Simulation summary

We ran HSE06 on Sc8Ge3BiTe4 in R-3m and found that its density of states within about 0.4 eV of the Fermi level is 0.196 states/eV per atom.

When a (100)-oriented surface of Zr3SiO in Cmcm (thickness t = 3.5 Å) is calculated with r²SCAN, the surface energy is 1.81 J/m2.

When a free-standing 2D crystal of RhTeBr in C2/m (thickness of 3 layers) is calculated with r2SCAN+D3(BJ), the ionization energy is 5.38 eV.

When a (10-10)-oriented surface of MnIr3Al2 in P-3m1 (thickness t = 3.7 Å) is calculated with PBEsol+DMFT, the calculated band gap is 0.00 eV.